Computed values

We ran HSE on Ba3SrHf2Se6S2 in C2, No. 5 (remark: doubtful: it includes the strain energy of another functional's geometry) and found that its E_mix (ref. Ba3SrHf2S8 and Ba3SrHf2Se8, both C2) is -15.00 meV per atom.